First-principles data

nickel monoaluminide(001) surface [Pmmn, #59], 5.1 Å film | r2SCAN | density of states within about 0.2 eV of the Fermi level 0.523 states/eV per atom